| Formula | Case | Theory | Remark | Result |
|---|---|---|---|---|
| a Ga vacancy near the interface of SiO2 on the polar faces of Al0.25Ga0.75N | 3.2 Å into the Al0.25Ga0.75N from interface 1, the metal face, (0001), of Al0.25Ga0.75N against SiO2, at a site bonded to 4 N | HISS | one site in one model; not converged with the cell's size; the same calculation in HSE06 missed its lab check | thermodynamic charge transition level ε(-2/-3) referenced to the Al₀.₂₅Ga₀.₇₅N valence band maximum 3.44 eV |
| N_O substitutional defect near the Al₂O₃/Al₀.₂₅Ga₀.₇₅N(0001) interface | a-Al₂O₃/Al₀.₂₅Ga₀.₇₅N(0001̄) N-face, interface 2, 1.7 Å into the a-Al₂O₃, site bonded to 3 Al | HSE06 | one site in one model; a metastable level; this method missed its lab check | thermodynamic charge transition level ε(+1/0) referenced to the Al₀.₂₅Ga₀.₇₅N valence band maximum 0.45 eV; trap depth below the Al₀.₂₅Ga₀.₇₅N conduction band edge, +1/0 transition 3.27 eV; (+1/0) charge transition level above the VBM of amorphous Al₂O₃ 1.34 eV; (+1/0) charge transition level below the CBM of amorphous Al₂O₃ 4.10 eV |